First-principles data

When Sn₃SiO₈ (space group R3̄, no. 148) (+1.6% biaxial strain in the (0001) plane) is calculated with rigid-ion Morse (force field), the strain-induced change in total energy is 8.917 meV per atom and the avg. in-plane stress (+ = tension) is 8.403 GPa. When SiGe (space group P2₁/m, no. 11) (+2.4% biaxial strain in the (001) plane) is calculated with GFN1-xTB (tight binding), the strain-induced change in total energy is 11.96 meV per atom and the avg. in-plane stress (+ = tension) is 3.334 GPa. We ran GFN1-xTB (tight binding) on In₂GaN₃ (space group Cm, no. 8) (-1.5% biaxial strain in the (010) plane, other dimensions held) and found that its strain-induced change in total energy is 4.483 meV per atom and its avg. in-plane stress (+ = tension) is -3.164 GPa. We ran DFT-PBEsol on thortveitite-type Mg₂As₂O₇ (space group C2/m, no. 12) (-0.8% uniaxial strain along [100]) and found that its strain-induced change in total energy is 0.258 meV per atom and its tension-positive uniaxial stress is -0.701 GPa. When AlBN₂ (space group P3m1, no. 156) (-3% biaxial strain in the (0001) plane) is calculated with DFT-PBEsol, the strain-induced change in total energy is 29.59 meV per atom and the avg. in-plane stress (+ = tension) is -20.18 GPa. We ran MACE-MPA-0+D3(BJ) (machine-learned potential) on LaY₂LuO₆ (space group Pm, no. 6) (+2.25% shear strain between [001] and [010]) and found that its strain-induced change in total energy is 1.131 meV per atom and its shear stress is 1.149 GPa. When Sr₃Hf₃Al₁₆ (space group C2/m, no. 12) (-3% biaxial strain in the (001) plane, other dimensions held) is calculated with PET-OMAD-S (machine-learned potential), the strain-induced change in total energy is 21.38 meV per atom and the avg. in-plane stress (+ = tension) is -6.091 GPa. When In₃GaTe₂Se₂ (space group P3m1, no. 156) (+0.8% uniaxial strain along [11-20]) is calculated with PBE+D3(BJ), the strain-induced change in total energy is 0.322 meV per atom and the tension-positive uniaxial stress is 0.415 GPa.